Calculated properties

According to r²SCAN, CrMnP2 (space group Pmc21, orthorhombic) has a maximum magnetic moment on an individual atom of 3.00 μB, a magnetic polarization J of 0.00 T, an absolute DOS spin polarization at EF of 0.00 % and an energetic preference for ferromagnetism over the lowest-lying alternative ordering of -19 meV per magnetic atom.
According to r²SCAN, Ca2Ir3O8 (space group R-3m, rhombohedral) (remark: the magnetic order is undecided) has a maximum magnetic moment on an individual atom of 0.14 μB, a magnetic polarization J of 0.07 T and an absolute DOS spin polarization at EF of 71 %.